Task: estimate the DFT-HSE06 result for vacant O site near the junction of GeO2 with the (001) surface of Ge (at a depth of 2.7 Å in amorphous GeO2 from interface 1, 2-fold coordinated by Ge) (remark: one site in one model; a metastable level; includes a wider rearrangement of the stack; the carrier is trapped on other atoms nearby; its rebonding leaves an atom further out short of a bond; not converged with the cell's size; a charge may be bound only by the small cell; this method missed its lab check).
Answer: thermodynamic transition level ε(-1/-2) relative to the Ge valence band maximum 0.25 eV, CTL (-1/-2) depth below the Ge CBM 0.41 eV, E(-1/-2) − EV, with EV of amorphous GeO2 3.72 eV and trap level (-1/-2) below EC of a-GeO2 1.46 eV

Task: estimate the TASK result for O interstitial near the Ge(001) interface with Al2O3 (1.5 Å into the Ge from interface 2, the lower (001) face of Ge against Al2O3, bonded to 2 Ge at charge 0, bonded to 1 Al + 2 Ge at charge -2) (remark: one site in one model; a metastable level in HSE06; not converged with the cell's size; the same calculation in HSE06 missed its lab check).
Answer: thermodynamic transition level ε(-1/-2) relative to the Ge valence band maximum 0.52 eV

Q: What does DFT-HSE06 give for a germanium vacancy close to the Ge(001)/HfO2 interface (0.5 Å into the Ge from interface 1, the upper (001) face of Ge against HfO2, at a site bonded to 2 Ge + 2 O) (remark: one site in one model; one charge is only metastable; includes a wider rearrangement of the stack; not converged with the cell's size; this method missed its lab check)?
A: The thermodynamic transition level ε(-1/-2) relative to the Ge valence band maximum is 1.45 eV, the CTL (-1/-2) depth below the Ge CBM is -0.78 eV, the E(-1/-2) − EV, with EV of amorphous HfO2 is 3.33 eV, the trap level (-1/-2) below EC of a-HfO2 is 2.22 eV, the thermodynamic transition level ε(-1/-4) relative to the Ge valence band maximum is 1.11 eV and the CTL (-1/-4) depth below the Ge CBM is -0.44 eV.